Simulation summary

Ga5PAs4 [I-4m2], -1.6% biaxial strain in the (001) plane by HSE06 -> length of lattice vector a 3.923 Å, cell parameter along the c axis 28.58 Å, ρ_calc 5.130 g cm⁻³, mean nearest-neighbor separation 2.421 Å, shortest Ga nearest-neighbour distance 2.382 Å, d_max from Ga to its first coordination shell 2.439 Å